Computed values

| Compound | Case | Functional | Remark | Excess stress per face along the cell's 5.11 Å edge (positive if tensile) [N/m] | Excess stress per face perpendicular to the cell's 5.11 Å edge (positive if tensile) [N/m] | Magnitude of the shear excess stress per face along the cell's 5.11 Å edge [N/m] |
|---|---|---|---|---|---|---|
| free-standing Hf0.5Zr0.5O2 slab (parent phase: polar orthorhombic Pca21, orientation: (001), cation layers: 6) | polar axis c, Hf and Zr in alternate planes, at +1.5% biaxial strain, bare, faces named by its polarization as cut | r2SCAN+rVV10 | not checked against measurements; the film left that phase as it relaxed, and what it became depends on the search | -7.50 | -4.78 | 0.06 |